HSE06 on r2SCAN geometries gives an H atom (neighbours Ga at 1.64 Å (which has 3 O), In at 2.11 Å (5 O); nearest O at 2.73 and 2.76 Å) at an O vacancy holding two H (charge 0; as two H on metals; the missing O was bonded to 3 In and 1 Ga; nearest metals Ga at 1.9 Å, In at 2.3 Å, In at 2.4 Å, In at 2.8 Å and In at 3.6 Å) in low-density a-InGaZnO$_4$ (ρ = 5.53 g/cm³) (remark: such values missed their lab check, which had only other elements; a learned potential made the glass; includes a lasting rearrangement of the glass) a quadrupole coupling C_Q of ²H of 0.064 MHz and a field-gradient asymmetry η of 0.31.